First-principles data

- α-cristobalite SiO<sub>2</sub>(101) with 4.9 × 10¹⁴ F atoms/cm², recoil ejection of SiF from the surface, kick 50° from the outward normal at a random open azimuth to the group SiF as a whole, which has 3 Si-O bonds to the surface and whose Si lies 1.45 Å below the highest atom, 1.63 nm² cell at 0 K, one trajectory after a recoil of 29.55 eV: r²SCAN molecular dynamics restoring force on the SiF group at t = 7.44 fs 8.58 eV/Å, restoring force on the SiF group at t = 17.27 fs 5.45 eV/Å, restoring force on the SiF group at t = 28.75 fs 1.72 eV/Å, restoring force on the SiF group at t = 40.65 fs 1.17 eV/Å, restoring force on the SiF group at t = 55.91 fs 1.43 eV/Å, restoring force on the SiF group at t = 71.71 fs 1.63 eV/Å